| Crystal | Space group | Case | Theory | Result |
|---|---|---|---|---|
| WZrGe2 | Immm, no. 71 | - | DFT (PBE) | calculated band gap 0.00 eV |
| ScSi2NbO8 | I-4m2, no. 119 | ε_biax = -3.6% in the (110) plane, all other strains zero | DFT (PBEsol) | hole mass (harmonic mean over directions) 2.192 m_e; energy relative to the unstrained cell 49.26 meV/atom; mean in-plane stress, positive in tension -22.55 GPa |